According to PBEsol ΔSCF on r2SCAN+rVV10 geometries, a C atom (in CH4AlO; bonded to 3 H and Al) of the adsorbed product of the step O-AlMe2* + H2O → O-AlMe(OH)* + CH4 (earlier: AlMe3 monomer binds at O-H and loses Me as CH4) on α-cristobalite SiO2(101) slab with single (Q3) silanols at a coverage of 4.9 nm⁻² (surface coverage 0.61 nm⁻²) (remark: its lab check passed, but had no case like this; the product may have lower forms) has a C 1s core-electron binding energy (CEBE) from the adsorbate-free substrate's vacuum level on a scale anchored to one measured line of 289.21 eV.
According to LAK on r2SCAN geometries, an In atom (bonded to 6 O; 3.50 Å from the defect) at an O vacancy (charge 0; the missing O was bonded to 2 In and 2 Zn; nearest metals In at 1.7 Å, Zn at 1.8 Å, In at 2.4 Å, Ga at 3.0 Å and Zn at 3.5 Å) in amorphous InGaZnO4 (remark: such values missed their lab check, which had only other elements; a learned potential made the glass; includes a lasting rearrangement of the glass) has a C_Q (e²qQ/h) of ¹¹⁵In of 264 MHz.
At the harmonic transition-state theory on rev-vdW-DF2 level, the reaction CH3C(C)C(CH2)CH3* + O* → CH3C(CH2)C(C)CH2* + OH* on the Ru(10-15) surface (remark: this method missed its lab check on barriers) shows a log10 of the forward reaction rate per site in s⁻¹ at unit coverages and 200 °C of -0.5, a log10 of the forward reaction rate per site in s⁻¹ at unit coverages and 300 °C of 1.8, a log10 of the forward reaction rate per site in s⁻¹ at unit coverages and 400 °C of 3.4 and a log10 of the reverse rate constant in s⁻¹ at 300 °C, per site at unit coverages of 1.3.
According to optB88-vdW//rev-vdW-DF2, H2 on Br-precovered Mo(110) (3.6 Br/nm²) (A = 1.12 nm²) (remark: the same calculation in rev-vdW-DF2 missed its lab check on clean surfaces) has an adsorbate binding energy (negative = attractive) of -0.33 eV.
At the harmonic transition-state theory on r2SCAN+rVV10//rev-vdW-DF2 level, the reaction AlI2* + CuI* → AlI3* + Cu* on Al-terminated θ-CuAl2(001) (remark: the same calculation in rev-vdW-DF2 missed its lab check on barriers; the saddle is only one stage's, and another may be higher; DFT didn't follow the whole path) shows a log10 of the forward reaction rate per site in s⁻¹ at unit coverages and 200 °C of 5.5, a log10 of the forward reaction rate per site in s⁻¹ at unit coverages and 300 °C of 6.6 and a log10 of the forward reaction rate per site in s⁻¹ at unit coverages and 400 °C of 7.5.
At the optB88-vdW//rev-vdW-DF2 level, the reaction CoCl2* + SiI3* → CoCl* + SiClI3* on Si-terminated CoSi2(111) (remark: this method puts whole depositions too far uphill) shows a reaction energy at infinite separation of the adsorbed species of 0.78 eV.
According to PBEsol on r2SCAN+rVV10 geometries, a free-standing (110) film of 6 cation layers cut from tetragonal (P42/nmc) HfO2 (indexed on a 3.6 × 3.6 × 5.2 Å cell, with 1 × (O replaced by NH) on each face per 26 Å² cell) (remark: not checked against measurements; the film left that phase as it relaxed, and what it became depends on the search; the bare film was held to its symmetry) has a substitution energy relative to the clean slab, per O replaced by NH, with NH3 as reactant and H2O as by-product (negative if exothermic) of 0.120 eV.
At the rev-vdW-DF2 level, SiH2Cl* on W(110) (remark: some starts fell apart, so it may be short-lived) shows a minimum adsorbate–surface Si–W distance of 2.49 Å, a minimum adsorbate–surface H–W distance of 1.83 Å, a longest Si-H bond length in the adsorbate of 1.78 Å and a Si–Cl bond length in the adsorbate of 2.07 Å.
At the one-shot HSE06 on r2SCAN+rVV10 orbitals and geometries level, free-standing wz-ZnO(11-20) (bulk space group P6_3mc, thickness of 11 cation layers) (without adsorbed species) (remark: this method missed its lab check; the k-mesh can miss a band edge) shows an ionisation potential from the bulk valence band maximum averaged over the two faces of 7.32 eV.
At the transition-state theory on HSE06-D3(BJ)//r2SCAN+rVV10 level, the reaction C4H7O2* + H* → nPrCOOH at a full inhibitor layer of butanoic acid (bound by nPrCOOH + OH* → C4H7O2* + H2O; 4.5 per nm²) on amorphous Al2O3 with 7.2 OH per 100 Å² of surface (supercell area of 1.11 nm²) (remark: r2SCAN+rVV10 missed its lab check on layers' densities and losses; one patch of a glass that a learned potential made; other bonds change too; the loss may only thin the layer; the slab has a lower form) shows a log10 of the site-normalised net rate (s⁻¹) at 150 °C, parallel reactions not considered of -6.0, a log10 of the site-normalised net rate (s⁻¹) at 250 °C, parallel reactions not considered of -1.1, a log10 of the site-normalised net rate (s⁻¹) at 350 °C, parallel reactions not considered of 2.1 and a log10 of the site-normalised net rate (s⁻¹) at 450 °C, parallel reactions not considered of 4.3.
At the transition-state theory on HSE06-D3(BJ)//r2SCAN+rVV10 with a CCSD(T) cluster correction level, the etch step (*Si)SiF3 + HF(g) + NH3(g) → *SiH + NH3(g) + SiF4(g) (HF breaking the last Si-Si back bond, with NH3 as the proton's relay; once the site has reacted with 2 HF) on Si(110) with a single hydrogen atom chemisorbed on each first-layer silicon atom (in-plane cell area of 1.25 nm²) (remark: r2SCAN+rVV10 missed its lab check on barriers) shows a log10 of the rate constant of crossing the barrier in s⁻¹ (from an intermediate, 25 °C) of 6.5, a log10 of the rate constant of crossing the barrier in s⁻¹ (from an intermediate, 250 °C) of 9.7 and a log10 of the rate constant of crossing the barrier in s⁻¹ (from an intermediate, 600 °C) of 11.3.